1. monoclinic O2Zr (No. 14), niobium-on-zirconium substitution paired with a magnesium-on-zirconium substitution (Nb_{Zr}–Mg_{Zr}), charge -2, spin 1/2, about C1 symmetry, nucleus: Nb with 7 O at 1.99 to 2.28 Å, part of the defect and with the most spin: HSE06 (remark: transition-metal guests' couplings missed their lab check; the orbital term is left out, and may be large) axial part (A∥ − A_iso)/2 of the niobium-93 hyperfine tensor 103 MHz
2. hexagonal NTa (No. 187), suspended (0001)-oriented film, 1.3 nm in thickness,, 9 atomic layers, both faces Ta-terminated, with 6.7 O atoms/nm² adsorbed in an ordered layer on the top face, 300 K, current along [1-100]: PBEsol on rescaled r²SCAN geometries (remark: not checked against measurements; a slightly lower magnetic state may exist) ballistic conductance per unit width for a Fermi level shift of -0.2 eV 8.43 G₀/nm, ballistic conductance per unit width for a Fermi level shift of -0.1 eV 8.18 G₀/nm, ballistic conductance per unit width for a Fermi level shift of +0.1 eV 6.44 G₀/nm, ballistic conductance per unit width for a Fermi level shift of +0.2 eV 5.38 G₀/nm
3. ZnS (F-43m), Mg on Zn's site at the S core of the 30° Shockley partial, Burgers vector 1/6⟨112⟩, line along ⟨110⟩, glide plane (111), core structure: glide set, unreconstructed, one defect per 15.2 Å of line: dielectric-dependent r²SCAN hybrid on r²SCAN geometries (remark: the same calculation in r2SCAN missed its lab check in Si) binding energy to the dislocation in charge state 0 (positive = attractive) 0.19 eV
4. gaseous AlMe3(C2H4), name: (ethylene)trimethylaluminium: G0W0@ωB97X-D3(BJ)//ωB97X-D3(BJ) vertical ionization energy from occupied level 1 (counted from the HOMO, degenerate levels as one) 9.6 eV
5. Cu diffusion along the coincidence interface of Ru(0001) with Al-terminated α-Al2O3(0001), matched at 3:1 surface cells, rotated by 30°, Al2O3 strained by -1.6% and -1.6%: PBEsol (remark: the same calculation in r2SCAN missed its lab check; an idealized interface; the cell's two interfaces act on each other across the thin layer) energy of substitutional Cu above the most favourable Cu configuration there 0.00 eV, excess energy of the Cu_Ru–V_Ru defect complex over the most favorable Cu state there 1.20 eV, energy of interstitial or interstitialcy Cu above the most favourable Cu configuration there 2.71 eV
6. cubic Ir (No. 225), brittle cleavage along a (111) sheet of Pd solutes occupying Ir lattice sites, 3.91 Pd per nm² or 1 per 4 primitive cells of the plane, neutral cell, cut between atomic planes 2.22 Å apart: r²SCAN+rVV10 on r²SCAN geometries (remark: not checked against measurements) W_sep(with Pd) − W_sep(pure) per Pd atom for rigid cleavage -0.50 eV, maximum traction under rigid separation (estimated at the r2SCAN peak-traction opening) 41.6 GPa, peak traction change Δσ_max/σ_max,0 relative to the pure crystal (estimated at the r²SCAN peak opening) -7.7 %
7. orthorhombic MoN (No. 62), V_N–O complex, O next to 6 Mo and 3 N, including the vacancy's formation, O taken from O2 gas, removed N referred to the pure element: PBEsol on rescaled r²SCAN geometries (remark: not checked against measurements; the defect's cell may have distorted, which slightly raises its energy) solution energy E_sol excluding zero-point energy -0.60 eV, heat of solution with the ZPE correction calculated in r2SCAN -0.58 eV
8. amorphous mixed oxide of indium, gallium and zinc in the atomic proportions 1:3:6, Ga atom (neighbours O at 1.85, 1.93, 2.02 and 2.14 Å; H at 1.60 Å; nearest metal Zn at 2.77 Å; 1.6 Å from the defect) at an O vacancy with one H 3.7 Å away (charge -1; as H on metal; the missing O was bonded to 1 Ga and 3 Zn; the metals nearest to the vacant site are Ga at 1.3 Å, Ga at 1.7 Å, Zn at 2.3 Å, Zn at 3.3 Å and Zn at 3.4 Å): r2SCAN (remark: such values missed their lab check; a learned potential made the glass; metals trap two of the electrons, and in HSE06 such forms are almost never as stable as charge +1; the sign means little, as η is near 1) gallium-71 quadrupolar coupling C_Q -22.6 MHz, quadrupolar asymmetry parameter ηQ 1
9. wurtzite AlN (No. 186), zirconium-on-aluminum substitution paired with a titanium-on-aluminum substitution (Zr_{Al}–Ti_{Al}), charge 0, spin 1, about Cs symmetry, nucleus: Ti with 4 N at 1.99 to 2.10 Å, part of the defect and with the most spin: PBEsol on HSE06 geometries (remark: transition-metal guests' couplings missed their lab check; the ground state is unsure; much of the isotropic part may be the PAW potential's error; the orbital term is left out, and may be large) A_iso(⁴⁷Ti) 12.7 MHz
10. amorphous mixed oxide of indium, gallium and zinc in the atomic proportions 10:1:1, O atom (bonded to 3 In and 1 Zn; 3.07 Å from the defect) at an O vacancy holding one H (charge +1; as H on metal; the missing O was bonded to 1 In, 1 Ga and 1 Zn; nearest metals Ga at 1.8 Å, Zn at 2.0 Å, In at 2.2 Å, In at 3.3 Å and In at 3.7 Å): HSE06 on r²SCAN geometries (remark: such values missed their lab check; a learned potential made the glass; the structure isn't a minimum in HSE06; the sign means little, as η is near 1) ¹⁷O NMR quadrupolar coupling parameter C_Q -1.54 MHz
11. hydroxylated MgO(111), with 13.1 bridging OH per nm², Si atom (in SiH2; bonded to 2 H, and to 2 O of the surface) of reacted SiH2Cl2 (split into SiH2 (on O) and 2 × Cl (with no bond to the surface)), coverage 1.09 per nm²: HSE06 ΔSCF on r²SCAN+rVV10 geometries (remark: not checked against measurements; other products may be lower) Si 2p3/2 binding energy minus that of Si coordinated by 2 H and 2 Cl in gas-phase SiH2Cl2 -4.13 eV
12. GaAlAs2 (P-4m2) with Si on 1.56% of the As sites (3.4×10²⁰ cm⁻³), ordered alloy, periodic array of neutral dopants, at the undoped r2SCAN lattice, no spin-orbit coupling: LAK on r²SCAN geometries (remark: not checked against measurements) hole Fermi energy Ev − EF of the undoped host at equal hole density in the rigid-band approximation 0.120 eV, rigid-band density of states at the Fermi level of the undoped host at the same hole concentration 4.6e+21 per eV per cm³
13. substitutional Mg on an In site near the amorphous HfO2/amorphous In3GaZn2O8 interface, 3.2 Å into the amorphous In3GaZn2O8 from interface 1: HISS (remark: one site in one model; a metastable level in HSE06; involves a charge at which the stack's own anions bond to each other; the same calculation in HSE06 missed its lab check) Et − Ev (+1/0), a-In3GaZn2O8 2.05 eV
14. bare TiN(100), ordered monolayer of the sulfonic acid C6H6O3S (R-SO3H → RSO3* + ½ H2, R = phenyl), 3.2 molecules per nm², 2 per cell: optB88-vdW on rev-vdW-DF2 geometries (remark: this kind of calculation missed its lab check; such changes were mostly too negative; noisy by about 0.05 eV) coating-induced work function change 0.53 eV
15. amorphous SiCN:H with a hydrogen content of 21 at.% (simulation cell Si46N32C26H28), reaction Si-H + HBr → Si-Br + H2 of one molecule with one Si-H bond, at one 1.49 Å bond picked for a low product, with the attacked Si bonded to 1 H, 2 N and 1 C, and the leaving H to 1 Si, with the molecule beside it, before it reacts: r²SCAN+rVV10 (remark: the glass is a bond-switching model) Si···H separation of the attacked centre and the leaving atom 1.49 Å, Si···Br separation of the attacked centre and the guest molecule's Br 3.97 Å, r(Br_mol···H_transferred) 1.46 Å, r(H···H) between the transferring and leaving atoms 1.30 Å
16. hexagonal La2O3, antimony-on-lanthanum substitution (Sb_{La}), net spin 0 μB at charge +2 and 1 μB at charge +1, in a metastable form at charge +1: DD-r²SCAN (remark: one charge is never the lowest (negative U); one vibration describes it poorly; such barriers missed their lab check, and real ones can be far lower) Marcus barrier for conduction-band electron capture by the +2 charge state 0.00 eV